[LAK + Boltzmann transport with a constant mean free path] V3Zn2N [P4_132, cubic], crystal structure from r2SCAN (remark: the same calculation in r2SCAN missed its lab check): normal Hall coefficient at 295 K (low field, negative for n-type conduction) = -22.6 ×10⁻¹⁰ m³/C
[HSE06 + Boltzmann transport with a constant mean free path] Sc2Rh5GaB2 [P4/mbm, tetragonal], crystal structure from r2SCAN (remark: the same calculation in r2SCAN missed its lab check; so anisotropic that a polycrystal's value can lie far from the mean): low-field ordinary Hall constant at 295 K for a field applied along the a direction (positive if hole-like) = 13.5 ×10⁻¹⁰ m³/C, ordinary weak-field Hall coefficient at 295 K with the field along the c axis (negative for electron-like carriers) = 10.7 ×10⁻¹⁰ m³/C, low-field ordinary Hall constant at 295 K, averaged over field directions (positive if hole-like) = 12.6 ×10⁻¹⁰ m³/C
[r²SCAN + SOC + Boltzmann transport with a constant relaxation time] LaNiIn [P-62m, hexagonal], crystal structure from r2SCAN (remark: the same calculation in r2SCAN missed its lab check on Hall coefficients for a constant mean free path; so anisotropic that a polycrystal's value can lie far from the mean): low-field ordinary Hall constant at 295 K for a field applied along the a direction (positive if hole-like) = 3.61 ×10⁻¹⁰ m³/C, ordinary weak-field Hall coefficient at 295 K with the field along the c axis (negative for electron-like carriers) = 7.70 ×10⁻¹⁰ m³/C, low-field ordinary Hall constant at 295 K, averaged over field directions (positive if hole-like) = 4.97 ×10⁻¹⁰ m³/C
[r²SCAN + SOC + Boltzmann transport with a constant relaxation time] CaRh2B2 [Fddd, orthorhombic], r2SCAN-relaxed structure, a < b < c (remark: the same calculation in r2SCAN missed its lab check on Hall coefficients for a constant mean free path): low-field ordinary Hall constant at 295 K for a field applied along the a direction (positive if hole-like) = 18.4 ×10⁻¹⁰ m³/C, low-field Hall coefficient R_0 for H ∥ b at T = 295 K = 4.78 ×10⁻¹⁰ m³/C, ordinary weak-field Hall coefficient at 295 K with the field along the c axis (negative for electron-like carriers) = -6.08 ×10⁻¹⁰ m³/C, low-field ordinary Hall constant at 295 K, averaged over field directions (positive if hole-like) = 5.68 ×10⁻¹⁰ m³/C
[r²SCAN + Boltzmann transport with a constant mean free path] CrSi2-type HfSn2, crystal structure from r2SCAN (remark: this method missed its lab check; the mean Hall coefficient's sign depends on the scattering that is assumed; the bands' parts of the mean Hall coefficient nearly cancel, so unequal scattering could change even its sign): low-field ordinary Hall constant at 295 K for a field applied along the a direction (positive if hole-like) = 0.992 ×10⁻¹⁰ m³/C, ordinary weak-field Hall coefficient at 295 K with the field along the c axis (negative for electron-like carriers) = 0.982 ×10⁻¹⁰ m³/C, low-field ordinary Hall constant at 295 K, averaged over field directions (positive if hole-like) = 0.989 ×10⁻¹⁰ m³/C
[HSE06 + Boltzmann transport with a constant relaxation time] TlBi2 [P6/mmm], r2SCAN structure (remark: the same calculation in r2SCAN missed its lab check on Hall coefficients for a constant mean free path; without dispersion, so weakly bound layers or chains may lie too far apart; the lattice has imaginary phonons at 295 K in one or more functionals; a component's sign depends on the scattering that is assumed): low-field ordinary Hall constant at 295 K for a field applied along the a direction (positive if hole-like) = 0.127 ×10⁻¹⁰ m³/C, ordinary weak-field Hall coefficient at 295 K with the field along the c axis (negative for electron-like carriers) = -2.26 ×10⁻¹⁰ m³/C, low-field ordinary Hall constant at 295 K, averaged over field directions (positive if hole-like) = -0.668 ×10⁻¹⁰ m³/C
[LAK + Boltzmann transport with a constant mean free path] Li2La2Ge3 [Cmcm, orthorhombic], r2SCAN-optimized geometry with lattice parameters a < c < b (remark: the same calculation in r2SCAN missed its lab check; a component's sign depends on the scattering that is assumed; so anisotropic that a polycrystal's value can lie far from the mean): low-field ordinary Hall constant at 295 K for a field applied along the a direction (positive if hole-like) = -20.6 ×10⁻¹⁰ m³/C, low-field Hall coefficient R_0 for H ∥ b at T = 295 K = 7.57 ×10⁻¹⁰ m³/C, ordinary weak-field Hall coefficient at 295 K with the field along the c axis (negative for electron-like carriers) = 28.6 ×10⁻¹⁰ m³/C, low-field ordinary Hall constant at 295 K, averaged over field directions (positive if hole-like) = 5.22 ×10⁻¹⁰ m³/C
[PBEsol + Boltzmann transport with a constant relaxation time] ZrIr3B4 [P6_3/m, hexagonal], crystal structure from r2SCAN (remark: the same calculation in r2SCAN missed its lab check on Hall coefficients for a constant mean free path; so anisotropic that a polycrystal's value can lie far from the mean): low-field ordinary Hall constant at 295 K for a field applied along the a direction (positive if hole-like) = -3.01 ×10⁻¹⁰ m³/C, ordinary weak-field Hall coefficient at 295 K with the field along the c axis (negative for electron-like carriers) = 4.50 ×10⁻¹⁰ m³/C, low-field ordinary Hall constant at 295 K, averaged over field directions (positive if hole-like) = -0.509 ×10⁻¹⁰ m³/C